Computed values

W5Si3-type V₅Si₃(100)/tetragonal MgF₂(100); r²SCAN+rVV10; closest atomic contact across the interface: 2.06 Å; interface dipole potential step ΔV: -0.50 eV
P-6m2 MoP(10-10) on F-43m AlAs(110); r²SCAN+rVV10; closest atomic contact across the interface: 2.34 Å; interface dipole potential step ΔV: 0.90 eV
NaCl-type PaN(100)/rhombohedral LaAlO₃(011̄2); r²SCAN+rVV10; closest atomic contact across the interface: 2.23 Å
hexagonal WN(101̄0)/trigonal Ac₂O₃(0001); r²SCAN+rVV10; closest atomic contact across the interface: 1.86 Å; interface dipole potential step ΔV: 1.22 eV